SrGeZnSb₂ (Cmc2₁) by PET-MAD-S 1.6 (machine-learned potential) (remark: without LO-TO splitting) → maximum zone-center phonon frequency (no LO-TO splitting) 177 1/cm
VPt₈ (I4/mmm) by PET-OMat-S (machine-learned potential) (remark: without LO-TO splitting) → maximum zone-center phonon frequency (no LO-TO splitting) 182 1/cm